{"formula": "amorphous SiO2 with 4.1 OH per nm²", "case": "reaction O-H* + SiMe3(NEt2) → O-SiMe3* + HNEt2 (first ligand exchange), 1.45 nm² cell", "xc": "r2SCAN+rVV10", "remark": "one patch of a glass that a learned potential made; the reference surface relaxed to a lower form; the saddle covers only a later part of the step", "Bader charge of the reacting O atom at the transition state [e]": -1.64, "Bader charge of the reacting H atom at the transition state [e]": 0.39, "Bader charge of the reacting Si atom at the transition state [e]": 2.99, "Bader charge of the reacting N atom at the transition state [e]": -1.16}